DFT results

DFT-r2SCAN predicts that TaTiGe2As2 (P4mm) has an ε2 at 0.5 eV excluding the intraband (Drude) term of 26, an ε2 at 0.75 eV excluding the intraband (Drude) term of 19, an ε2 at 1 eV excluding the intraband (Drude) term of 17, an ε2 at 1.25 eV excluding the intraband (Drude) term of 16, an ε2 at 1.5 eV excluding the intraband (Drude) term of 14 and an ε2 at 2 eV excluding the intraband (Drude) term of 17.

DFT-HSE06 gives VCoTe2 (P21/c) a calculated energy gap of 0.39 eV.